Computed values

ordered Hf0.5Ti0.5O2 (space group I-4m2), [001] axis strained by +2%, remaining dimensions unchanged | HSE06 | computed band gap: 3.76 eV [experiment: Hf0.5Ti0.5O2 (orthorhombic, Pbcn): optical gap = 3.42 eV (film, as deposited, indirect allowed transition, XPS Hf:Ti 0.48:0.52, optical absorption)]